First-principles data

crystal & case & method & remark & ¹⁷O C_Q [MHz] \\
\hline
InGaZnO$_4$ with an amorphous structure & O atom (bonded to 2 In and 1 Zn; 2.13 Å from the defect) at interstitial H (charge +1; as a hydroxyl; nearest metals Zn at 2.2 Å, Ga at 2.4 Å, In at 2.7 Å, Ga at 2.8 Å and In at 2.9 Å) & LAK on r2SCAN geometries & such values missed their lab check; a learned potential made the glass & 4.55 \\